DFT results

## CrGaF6 (space group R-3)
PBEsol+DMFT results
largest local d moment surviving at long times in the paramagnet: 2.945 Bohr magnetons
max. d-shell μ_inst: 3.025 Bohr magnetons

## hafnium nitride (space group P6₃/mmc), initial structure: P63/mmc
HSE06 results
calculated E_gap: 0.0 eV
measured: HfN (Fm-3m): band gap 0 eV (a metal, no gap)

## BaSiO3 (space group R-3m)
SevenNet-0 (machine-learned potential) results
G_VRH: 69.20 GPa
E_Hill: 174.9 GPa
elastic stiffness constant C11: 210.3 GPa
elastic stiffness constant C12: 90.33 GPa
elastic stiffness constant C13: 42.04 GPa
elastic stiffness constant C33: 352.8 GPa

## CaZn2O3 (space group Immm)
SevenNet-l3i5 (machine-learned potential) results
remark: without LO-TO splitting
maximum zone-center phonon frequency (no LO-TO splitting): 577 cm-1